Computed values

## VOF2 (Imm2, no. 44), two-dimensional structure, 1 layer thick
r2SCAN+D3(BJ) results
electron affinity χ: 6.11 eV